Computed values

- Hf (Im-3m), at 2 GPa: BLYP average DOS within approximately ±0.2 eV of the Fermi level 1.871 states/eV per atom, mean Fermi speed 4.005 10⁵ m/s, C11 85.33 GPa, C12 120.8 GPa, C44 45.61 GPa
- Ag4TiSe2S2 (P-421m): DFT-PBEsol enthalpy of formation -0.43 eV atom⁻¹